Zr2Se (space group P63/mmc), +1.5% biaxial strain in the (11-20) plane by r²SCAN -> a-axis lattice constant 3.538 Å, c-axis lattice parameter 12.52 Å, mass density 6.489 g/cc, mean nearest-neighbor separation 2.794 Å, minimum first-shell distance around Zr 2.794 Å, longest center-to-vertex distance in the Zr coordination polyhedron 2.805 Å
BaTe₃ (space group C2/m, no. 12) by PET-OMat-S (machine-learned potential) -> volume per atom 38.7 Å3/atom
Al₂Os (space group I4/mmm, no. 139) by vdW-DF3-opt1 -> theoretical band gap 0.29 eV
AuCa₂P (space group Fm3̄m, no. 225) by PBEsol -> ΔEf -0.92 eV atom⁻¹
In₂NOTi₆ (space group Fm3̄m, no. 225) by r²SCAN -> theoretical band gap 0.00 eV
HfMgO₃ (space group R3̄, no. 148) by DD-RSH-CAM -> theoretical Eg^dir 8.423 eV
Pb₂SSe₂Sn₂Te (space group Cm, no. 8) by HSE06 -> minimum first-shell distance around Te 3.036 Å, longest center-to-vertex distance in the Te coordination polyhedron 3.322 Å
Co₃GaMg₂ (space group R3̄m, no. 166) by PBEsol -> elastic stiffness constant C13 69.63 GPa, elastic stiffness constant C33 212.5 GPa, elastic stiffness constant C44 61.31 GPa, highest spin moment of any atom 1.288 Bohr magnetons, Poisson's ratio νH in the Hill approximation 0.284, longitudinal acoustic velocity (polycrystalline average) 5.860 km s⁻¹
F₆LiRbZn (space group P312, no. 149), lattice fixed to that of RbLiHgF₆ by LDA -> density of states within about 0.2 eV of the Fermi energy 1.534 states/eV per atom
AgCuS₄Sc₂ (space group I4̄2m, no. 121) by HSE06 -> effective mass of electrons 1.41 m₀
BaTe (space group Pm-3m) by PBE0 -> theoretical Eg^dir 2.362 eV
InSb₆ScY₄ (space group Cm, no. 8) by r²SCAN -> frequency of the lowest Γ-point optical mode (negative values denote imaginary frequencies) 30.66 cm-1
CaCuGaPd (space group R3m, no. 160) by PET-OMAD-S (machine-learned potential) -> ΔEf -0.48 eV atom⁻¹
BeAl2SiN4 (space group I-42m) by AM05 -> effective mass of electrons 0.37 m₀
Br₂CsF₂Rb (space group I4mm, no. 107), pressure: 3 GPa by B3LYP+SOC -> theoretical Eg^dir 3.868 eV
Ru₃SiZr₂ (space group P3̄m1, no. 164) by LDA -> volume per atom 15.2 Å3/atom